DFT results

At the hybrid DFT (HSE06) level, a complex of Nb on the Zr site and Si on the Zr site in m-ZrO2 (charge -1, spin 1, about C1 symmetry, nucleus: Zr with 7 O at 2.07 to 2.26 Å, 3.45 Å from the atom with the most spin) (remark: not checked against measurements) shows a CQ(⁹¹Zr) of -19.3 MHz and a ηQ of 0.48.